Relaxed structures from a DFT study of these cases:
- B on Si's site in NiSi (Pnma)
- interstitial B in NiSi (Pnma)
- off-center B on Ni's site in NiSi (Pnma)

They can include metastable forms and reference structures, such as a clean host or a free molecule. Learned potentials proposed many of the starting structures, and made any amorphous part.

A periodic cell (BNi96Si96), relaxed in r2SCAN:
193
Lattice="-10.2237 10.0283 0 10.2237 10.0283 0 0 -10.0283 -11.1466" pbc="T T T"
Si 0.91 -5.841 -10.687
Si 0.91 -2.516 -10.687
Si 6.031 -2.514 -10.685
Si -4.211 -2.422 -10.722
Si 0.883 0.805 -10.695
Si 6.043 0.799 -10.714
Si -9.341 0.866 -10.695
Si -4.181 0.872 -10.714
Si 6.012 4.093 -10.722
Si -4.193 4.185 -10.685
Si 0.928 4.173 -10.679
Si 0.928 7.526 -10.679
Ni -2.611 -4.178 -10.08
Ni 2.516 -4.178 -10.099
Ni -2.589 -0.83 -10.095
Ni 2.514 -0.846 -10.1
Ni 7.635 -0.846 -10.098
Ni -7.74 -0.741 -10.135
Ni 2.484 2.412 -10.135
Ni -7.71 2.518 -10.1
Ni -2.588 2.517 -10.098
Ni 7.634 2.502 -10.095
Ni -2.584 5.85 -10.095
Ni 2.478 5.85 -10.114
B -4.727 -4.178 -9.86
Ni -0.054 -7.505 -9.417
Ni -0.072 -4.178 -9.414
Ni -0.054 -0.852 -9.417
Ni 5.079 -0.847 -9.416
Ni -5.132 -0.744 -9.427
Ni 5.092 2.416 -9.427
Ni -5.144 2.518 -9.416
Ni -0.045 2.496 -9.419
Ni -5.149 5.85 -9.417
Ni -0.03 5.85 -9.417
Ni -0.045 9.204 -9.419
Si -1.668 -5.842 -8.829
Si -1.668 -2.515 -8.829
Si 3.466 -2.512 -8.824
Si -1.642 0.838 -8.826
Si 3.463 0.79 -8.805
Si 8.581 0.834 -8.826
Si -6.761 0.881 -8.805
Si 3.464 3.898 -8.835
Si -6.758 4.184 -8.824
Si -1.628 4.183 -8.822
Si -1.628 7.517 -8.822
Si 3.464 7.802 -8.835
Ni 4.139 5.85 -8.274
Si 6.504 5.85 -7.952
Si 1.627 -4.178 -7.909
Si 1.621 -0.862 -7.902
Si -3.45 -0.816 -7.893
Si -8.603 2.533 -7.902
Si -3.46 2.52 -7.9
Si 1.622 2.481 -7.878
Si 6.774 2.488 -7.893
Si -3.467 5.85 -7.9
Si 1.667 5.85 -7.931
Si -3.46 9.179 -7.9
Si 1.622 9.219 -7.878
Ni 0.01 -5.835 -7.314
Ni 0.01 -2.522 -7.314
Ni 0.033 0.822 -7.302
Ni 5.155 0.809 -7.297
Ni -5.069 0.862 -7.297
Ni -5.075 4.179 -7.309
Ni 0.069 4.188 -7.318
Ni -5.075 7.521 -7.309
Ni 0.069 7.512 -7.318
Ni 0.033 10.878 -7.302
Ni 5.168 3.971 -7.2
Ni 5.168 7.728 -7.2
Ni -2.551 -2.567 -6.66
Ni 7.672 4.239 -6.66
Ni 2.588 -2.519 -6.629
Ni 2.577 0.795 -6.617
Ni -2.506 0.853 -6.626
Ni -7.636 4.19 -6.629
Ni -2.509 4.184 -6.627
Ni 2.622 4.19 -6.638
Ni -2.509 7.515 -6.627
Ni 2.622 7.509 -6.638
Ni -2.506 10.846 -6.626
Ni 2.577 10.904 -6.617
Si -0.925 -4.178 -6.025
Si -0.943 -0.858 -6.049
Si 4.195 -0.85 -6.026
Si 4.179 2.417 -5.962
Si -6.029 2.521 -6.026
Si -0.899 2.519 -6.044
Si -6.026 5.85 -6.039
Si -0.904 5.85 -6.041
Si 4.269 5.85 -5.983
Si -0.899 9.181 -6.044
Si 4.179 9.283 -5.962
Si -0.943 12.557 -6.049
Si 0.904 -2.515 -5.118
Si 0.899 0.821 -5.103
Si -4.181 0.851 -5.097
Si 6.027 4.139 -5.069
Si -4.196 4.182 -5.115
Si 0.932 4.185 -5.124
Si -4.196 7.518 -5.115
Si 0.933 7.515 -5.124
Si 6.027 7.56 -5.069
Si -4.181 10.849 -5.097
Si 0.899 10.879 -5.103
Si 0.904 14.215 -5.118
Ni 2.507 -0.851 -4.515
Ni -2.591 -0.836 -4.511
Ni -2.584 2.521 -4.529
Ni 2.499 2.491 -4.502
Ni -7.708 5.85 -4.52
Ni -2.591 5.85 -4.525
Ni 2.534 5.85 -4.524
Ni 7.614 5.85 -4.516
Ni -2.584 9.179 -4.529
Ni 2.499 9.209 -4.502
Ni -2.591 12.536 -4.511
Ni 2.507 12.551 -4.515
Ni -0.044 -0.851 -3.842
Ni -5.152 2.515 -3.841
Ni -0.034 2.516 -3.849
Ni 5.072 2.474 -3.797
Ni -5.15 5.85 -3.845
Ni -0.03 5.85 -3.849
Ni 5.081 5.85 -3.829
Ni -5.152 9.185 -3.841
Ni -0.034 9.184 -3.849
Ni 5.072 9.226 -3.797
Ni -0.044 12.551 -3.842
Ni -0.04 15.878 -3.836
Si -1.632 0.841 -3.263
Si -1.635 4.186 -3.259
Si -1.635 7.514 -3.259
Si -1.632 10.858 -3.263
Si 3.46 0.82 -3.242
Si -6.758 4.183 -3.244
Si 3.472 4.168 -3.247
Si -6.758 7.517 -3.244
Si 3.472 7.532 -3.247
Si 8.582 7.515 -3.247
Si 3.46 10.88 -3.242
Si -1.642 14.213 -3.247
Si -3.462 2.503 -2.34
Si 1.631 2.515 -2.316
Si -3.476 5.85 -2.323
Si 1.65 5.85 -2.33
Si 6.76 5.85 -2.317
Si -8.586 9.182 -2.316
Si -3.462 9.197 -2.34
Si 1.631 9.185 -2.316
Si 6.766 9.197 -2.313
Si -3.458 12.531 -2.313
Si 1.637 12.546 -2.316
Si 1.65 15.878 -2.319
Ni -5.069 4.166 -1.752
Ni -5.069 7.534 -1.752
Ni 0.038 0.835 -1.739
Ni 0.036 4.193 -1.737
Ni 5.153 4.176 -1.732
Ni 0.036 7.506 -1.737
Ni 5.153 7.524 -1.732
Ni -5.067 10.863 -1.742
Ni 0.038 10.865 -1.739
Ni 5.157 10.865 -1.742
Ni 0.047 14.217 -1.732
Ni 0.047 17.54 -1.732
Ni -2.518 4.173 -1.068
Ni 2.597 4.181 -1.053
Ni -2.518 7.526 -1.068
Ni 2.597 7.519 -1.053
Ni 7.71 7.52 -1.053
Ni -7.64 10.875 -1.059
Ni -2.5 10.86 -1.064
Ni 2.583 10.853 -1.059
Ni 7.724 10.868 -1.064
Ni -2.514 14.208 -1.053
Ni -7.604 7.519 -1.038
Ni 2.62 14.209 -1.038
Si -0.914 2.518 -0.475
Si -0.927 5.85 -0.461
Si 4.2 5.85 -0.469
Si -6.027 9.214 -0.475
Si -0.914 9.182 -0.475
Si 4.197 9.193 -0.47
Si 9.318 9.184 -0.467
Si -6.026 12.535 -0.47
Si -0.906 12.544 -0.467
Si 4.197 12.514 -0.475
Si -0.91 15.878 -0.462
Si -5.985 5.85 -0.421
